{"compound": "zirconium beryllium boride (ZrBeB)", "space_group": "P-6m2, No. 187", "method": "r²SCAN", "magnetization M [μB/atom]": 0.00}